First-principles data

rhombohedral Pd6AuIn8 (#148), Au_Pd^{0} center, 30-atom simulation cell | r2SCAN+SOC | near-Fermi-level density of states (DOS, window half-width ≈ 0.4 eV): 0.318 states/eV per atom
rhombohedral SnSb2Te4 (#166) | LDA | calculated energy separation between the highest filled and lowest empty states: 0.078 eV
rhombohedral YNi2CuGa4 (#166) | r2SCAN+rVV10 | near-Fermi-level density of states (DOS, window half-width ≈ 0.2 eV): 0.413 states/eV per atom
trigonal HgGeSe (#156) | PBEsol | near-Fermi-level density of states (DOS, window half-width ≈ 0.4 eV): 0.220 states/eV per atom
(010) orthorhombic ScZrGe4 surface (#38), film thickness 3.8 Å | r2SCAN | average nearest-neighbour interatomic distance: 2.558 Å | slab thickness between the outermost nuclei: 5.462 Å | smallest interatomic separation: 2.436 Å
monoclinic SnGe5Si5C (#8) | r2SCAN | crystallographic density D_x: 4.278 g cm⁻³ | average nearest-neighbour interatomic distance: 2.275 Å | length of lattice vector a: 14.38 Å | b lattice parameter: 3.836 Å | cell parameter along the c axis: 9.295 Å | β (conventional cell): 106.2 deg
(100) tetragonal Ti2Ni2Al surface (#127), film thickness 13.4 Å | HSE06 | workfunction: 3.85 eV
tetragonal ZrTaNb2 (#123) | PBEsol | bulk modulus K: 150 GPa